Calculated properties

When tetrakis(ethylmethylamido)hafnium adsorbed on hydroxylated monoclinic ZrO2(-111), with 4.5 bridging OH per nm² (1.33 nm² cell) is calculated with transition-state theory on r²SCAN+rVV10 (remark: not checked against measurements; includes a rearrangement of the surface), the Arrhenius activation energy of molecular desorption at 250 °C is 2.16 eV, the log10 A (s⁻¹), molecular desorption, 250 °C is 24.8, the log10 of the rate coefficient for molecular desorption in s⁻¹ at 150 °C is -1.0, the log10 of the rate coefficient for molecular desorption in s⁻¹ at 250 °C is 3.9, the log10 of the rate coefficient for molecular desorption in s⁻¹ at 350 °C is 7.3 and the log10 of the rate coefficient for molecular desorption in s⁻¹ at 450 °C is 9.7. We ran r²SCAN with semicore states on an O atom (bonded to 2 In and 2 Zn at 1.99 to 2.25 Å) in low-density a-InGaZnO₄ model with ρ = 5.24 g·cm⁻³ (defect-free, quenched sample 5) (remark: such values missed their lab check; a learned potential made the glass) and found that its nuclear quadrupole coupling constant C_Q of ¹⁷O is -1.90 MHz. When an O atom (bonded to 1 In and 3 Ga; 3.33 Å from the defect) at interstitial H (charge -1; as a hydroxyl; nearest metals Zn at 2.4 Å, Zn at 2.5 Å, Ga at 2.5 Å, Zn at 2.8 Å and In at 3.1 Å) in In-Ga-Zn oxide (amorphous, 1:3:2 metal atomic ratio) is calculated with LAK on r²SCAN geometries (remark: such values missed their lab check; a learned potential made the glass; metals trap two of the electrons, and in HSE06 such forms are almost never as stable as charge +1; includes a lasting rearrangement of the glass; the sign means little, as η is near 1), the nuclear quadrupole coupling constant C_Q of ¹⁷O is 2.53 MHz. When the Si–Ba complex (SiHf–BaHf) in monoclinic hafnium dioxide (charge -2, C1 symmetry) is calculated with r²SCAN, the mean Si–O distance (defect Si to 2 O neighbours) is 1.655 Å and the total spin magnetic moment is 0 Bohr magnetons. We ran rev-vdW-DF2 on the reaction Ni(PF3)4(g) + Si2Cl6(g) + 3 H2(g) → NiSi2(s) + 4 PF3(g) + 6 HCl(g) (remark: this method missed its lab check, putting depositions too far uphill) and found that its electronic energy of reaction is 5.22 eV, its Gibbs free energy change at 200 °C for gaseous reactants and products each at 1 bar is 1.26 eV, its Gibbs free energy change at 300 °C for gaseous reactants and products each at 1 bar is 0.49 eV and its Gibbs free energy change at 400 °C for gaseous reactants and products each at 1 bar is -0.26 eV. We ran ωB97M-V/SMD//B3LYP-D4 on the aqueous cleavage of the Al-O bond of Al(OH)2(H2O)-OSi(OH)3 (a cluster model of a silicate of Al) by acid hydrolysis with H3O⁺ (3 further explicit waters, etchant at 1 mol/L, hydrolysis) (remark: this method missed its lab check; the metal has fewer neighbors than in many solids, so may react far more easily than its film; the metal may hold too few waters; ωB97M-V's barriers on metals are below measured ones; forms with a further bridge, which can be much lower, were left out) and found that its activation free energy at 25 °C (largest rise from the reactants or any earlier minimum) is 40.7 kJ mol⁻¹ and its log10 k (Eyring, per bond, k in s⁻¹, 25 °C, 1 M etchant) is 5.7. When monoclinic (P21/c) ZrO2 with Y on 6.25% of the cation sites and compensating vacancies on 1.56% of the O sites (clamped to the polar phase's (001) plane at -3% biaxial strain, in its own lowest orientation, one quasi-random Zr30Y2O63 cell) is calculated with HSE06 on r²SCAN+rVV10 geometries (remark: not checked against measurements), the energy referenced to the polar Pca21 film is -36.9 meV per formula unit. When La_Hf–V_O complex at the 180° (110) domain wall in orthorhombic Pca2_1 Hf₀.₅Zr₀.₅O₂ (with the tetragonal pattern reversed and the polar layers in register, cations ordered in planes that alternate along c, charge +1, defect at (0, 0, 0) and (0.25, -0.25, 0.25) of the non-polar parent's cell, 3-fold O site, one defect per 74 Å² of wall, wall moving with oxygen crossing the cation plane) is calculated with HSE06 on r²SCAN+rVV10 geometries (remark: not checked against measurements; the defect changes its form as the wall passes; a layer can be half reversed, so the wall's places are only nominal; depends on the cell's width; a well on the path isn't counted; uncorrected for its images' field, which can attract the wall), the overall energy barrier for the domain wall to pass the defect, easier direction is 1.524 eV and the highest overall energy barrier for domain-wall motion past the defect in the harder direction is 1.525 eV. When the gas-phase dissociative ionization e⁻ + ZnMe(OCH2CF3) → ZnMe + OCH2CF3⁺ (rearranged) + 2 e⁻ is calculated with PBE0-D3(BJ)//ωB97X-D3(BJ) (remark: not checked against measurements), the thermochemical reaction threshold ΔE(0 K) is 11.74 eV. We ran DD-PBE0 on HSE06 geometries on Cl on C's site in 4H-SiC in P63mc (4H polytype, charge +2, spin 1/2, on the hexagonal site of C, about Cs symmetry, nucleus: Si with 3 C at 1.83 Å, 1 Cl at 2.50 Å and 3 Si at 2.62 to 2.63 Å, with the most spin) and found that its spin-up minus spin-down electron count in the atom's Voronoi cell is 0.297 electrons. When gaseous Ti(OtBu)3 (name: tris(tert-butoxo)titanium) is calculated with PBE0-D3(BJ)//ωB97X-D3(BJ) (remark: not checked against measurements), the IE_v is 6.51 eV, the AIE is 6.19 eV, the EA_vert is -0.10 eV, the adiabatic electron affinity is 0.00 eV and the vertical photodetachment energy of the anion is 0.11 eV. We ran r²SCAN+rVV10 on polar orthorhombic (Pca21) ZrO₂ with Ca on 3.12% of the cation sites and compensating vacancies on 1.56% of the O sites ((001) film at +3% biaxial strain, one quasi-random Zr31CaO63 cell) (remark: not checked against measurements) and found that its average clamped static dielectric constant is 29.3, its through-thickness static dielectric constant at fixed strain is 31.6, its mean high-frequency relative permittivity is 4.96, its static k value along the long a-axis at fixed strain is 22.5, its constant-strain static dielectric constant, b-axis component is 33.9 and its static dielectric constant parallel to the polarization axis c at constant strain is 31.6. When the +2 charge state of a peroxide created by self-trapping of holes in a-In-Ga-O (In-to-Ga ratio of 1 to 1) (mean over sites at the top of the valence band, Fermi level at the conduction band minimum, against the perfect film) is calculated with HSE06 (remark: a learned potential made the glass; not checked against measurements, and a related check on crystals missed), the formation energy in charge state +2 is 3.19 eV. When the band of the O-H stretch of hydrogen-bonded OH bonded to Si (one mode per cell) at the reacting site after the step O-HfCl3* + N2H4 → O-HfCl2(NHNH2)* + HCl (earlier: HfCl4 binds at O-H and loses Cl as HCl) on hydroxylated α-cristobalite SiO₂(101) (single silanols, 4.9 OH/nm²) (1.6 nm² cell) is calculated with r²SCAN+rVV10 (remark: the product may have lower forms), the average length of the bonds undergoing the stretching vibration is 0.986 Å, the axial component of the bond's Cartesian interatomic force constant is 37.6 eV/Å² and the H-bond length d(H···N) is 1.83 Å. We ran rev-vdW-DF2//r²SCAN+rVV10 on MoO2Cl2 adsorbed on Si(111), with one Cl on each top Si atom (coverage 0.87 per nm², intact) (remark: not checked against measurements) and found that its adsorption energy (negative if bound) is -0.27 eV. When aqueous [CdF4]²⁻ (tetrahedral, singlet) is calculated with ωB97M-V/SMD//B3LYP-D4 with no outer waters, the WBI(Cd–F) is 0.16. We ran ωB97M(2) with measured sublimation enthalpies on the reaction Ir(MeCp)(chd)(g) + 3/4 HCHO(g) → Ir(s) + cyclo[C(CH2)CHCHCHCH](g) + C6H6(g) + 3/4 CH4(g) + 3/4 H2O(g) (chd: 1,3-cyclohexadiene) (remark: the same calculation in ωB97M-V missed its lab check) and found that its enthalpy change of the reaction at 298 K is 0.09 eV. We ran LDA on wurtzite GaN alloyed with Sc at 16.7% of the cation sites ((0001) film at +3% biaxial strain, one quasi-random Ga40Sc8N48 cell, uniform polarization reversal through the layered hexagonal structure) and found that its Ps = ΔP/2 along the c axis is 115.0 μC cm⁻². We ran r²SCAN+rVV10 on (3-aminopropyl)triethoxysilane adsorbed on Ru(0001), with a full layer of H in fcc hollows (coverage 0.63 per nm², intact) (remark: not checked against measurements; at best metastable, as a reacted form is lower in r2SCAN+rVV10) and found that its adsorption energy (negative if bound) is -1.32 eV. When the asymmetric 51.7° grain boundary (6 -8 5)/(2 0 -1) (Σ25) in fcc Cu is calculated with r²SCAN (remark: not checked against measurements), the γGB is 0.92 J/m^2. We ran r²SCAN + one-dimensional multiphonon theory with HSE06 coupling on Sb on Si's site in beta-Si3N4 in P63/m (net spin 1 μB at charge 0 and 0 μB at charge -1, in a metastable form at charge 0) (remark: it has rearranged away from the named sites; one charge is never the lowest (negative U); from an extrapolated curve; other routes probably dominate; near or past the s-wave limit, so it only shows fast capture; such values missed their lab check badly, and real capture can be far faster) and found that its direct multiphonon hole capture cross-section at 300 K, charge state -1 is 4.2e-14 cm². When the gas-phase reaction ZnI2 + NH3 → ZnI(NH2) + HI is calculated with r²SCAN-D4//PBE0-D3(BJ) (remark: not checked against measurements), the enthalpy of reaction at 298 K is 127.7 kJ mol⁻¹. When La+W co-substituted ZrO₂ with the tetragonal P42/nmc structure (cation-site fractions: 6.25% La, 3.12% W) (stress-free, one quasi-random Zr29La2WO64 cell) is calculated with r²SCAN+rVV10 (remark: this method missed its lab check), the average clamped static dielectric constant is 42.2, the lowest principal clamped static permittivity ε^S is 21.2, the intermediate principal static κ at fixed strain is 52.6 and the largest eigenvalue of the static dielectric tensor at fixed strain is 52.7. We ran RPBE//rev-vdW-DF2 on CH₃OH(ads) on Mo₃Si(110) with Si termination (remark: the same calculation in rev-vdW-DF2 missed its lab check) and found that its adsorption energy E_ads (negative = bound) is -0.15 eV and its ΔE_form with CH₄, H₂O and H₂ gases as the energy reference is 1.14 eV. When the asymmetric 48.2° grain boundary (5 -7 1)/(-1 -1 1) (Σ15) in CsCl-type IrAl is calculated with RPBE (remark: not checked against measurements), the γGB is 1.34 J/m^2. We ran ωB97M-V without VV10//ωB97X-D3(BJ) on gaseous InCl3(py) (name: trichloro(pyridine)indium) (remark: not checked against measurements) and found that its mean static electronic polarizability ⟨α⟩ is 20.8 Å^3. We ran PBEsol on HSE06 geometries on Ga substituting for Ti (GaTi) in rutile titania (charge +1, spin 1, about Cs symmetry, nucleus: Ga with 6 O at 1.93 to 2.02 Å, part of the defect, 2.02 Å from the atom with the most spin) and found that its ⁶⁹Ga quadrupole coupling constant is 3.84 MHz and its spin-up minus spin-down electron count in the atom's Voronoi cell is -0.009 electrons. We ran LDA on r²SCAN+rVV10 geometries on a freestanding (112)-oriented tetragonal Hf₀.₅Zr₀.₅O₂ (P42/nmc) thin film with a thickness of 8 cation layers (indexed on a 3.6 × 3.6 × 5.2 Å cell, Hf and Zr in alternate planes, at -3% biaxial strain, bare) (remark: not checked against measurements; the film left that phase as it relaxed, and what it became depends on the search) and found that its slab excess energy over the equally strained bulk, divided by the combined area of both faces is 1.823 J/m^2, its energy difference ΔE relative to the undeformed monoclinic (P21/c) bulk crystal is 605.5 meV per cation and its absolute vacuum-level difference between the two surfaces is 0.00 eV. We ran ωB97X-D3(BJ) on gaseous RhH(acac)I (acac: acetylacetonate) and found that its total dipole moment is 6.87 D. When an O atom (neighbours Ga at 1.85 Å (which has 4 O), Zn at 1.89 Å (2 O), Zn at 1.90 Å (4 O); 3.25 Å from the defect) at an O vacancy holding one H (charge 0; as H on metal; the missing O was bonded to 1 Ga and 3 Zn; nearest metals Zn at 1.6 Å, Zn at 1.7 Å, Zn at 1.8 Å, Zn at 3.5 Å and Zn at 3.5 Å) in amorphous In-Ga-Zn oxide (In:Ga:Zn = 1:3:6) is calculated with HSE06 on r²SCAN geometries (remark: not checked against measurements; a learned potential made the glass; this form is never the stable one in HSE06), the isotropic hyperfine interaction constant of the ¹⁷O nucleus is -50.0 MHz, the ¹⁷O HFC tensor principal value of least magnitude is -41.2 MHz, the intermediate-magnitude principal component of the oxygen-17 hyperfine interaction is -42.0 MHz and the principal value of A(¹⁷O) with the largest magnitude is -66.8 MHz. We ran PBEsol ΔSCF on HSE06 geometries on a Si atom (bonded to 4 N at 1.67 to 1.76 Å; 2.2 Å from the defect's centre; 1.7 Å into the amorphous Si3N4 from the interface) at an N dangling bond (backed by two Si) with added F (charge 0; at the interface) in a stack of Si₃N₄ on (001)-oriented Si (remark: atoms' shifts narrowly missed their lab check; one small model of the interface; the frozen core made Si's shifts 12% too large in test molecules) and found that its Si 2p core-level shift relative to the same atom in the defect-free structure is 0.24 eV, its contribution of initial-state effects to the silicon 2p XPS shift compared with the same atom without the defect is 0.31 eV and its final-state contribution to the Si 2p core-level shift relative to the same atom without the defect is -0.07 eV. We ran r²SCAN+rVV10 on wurtzite Al₀.₆₇Sc₀.₃₃N alloyed with La at 16.7% of the cation sites ((0001) film at +1% biaxial strain, one quasi-random Al24Sc16La8N48 cell, single domain) and found that its clamped-ion e33 is -0.55 C/m², its e33^int is 2.83 C/m² and its clamped-ion C33 is 318 GPa.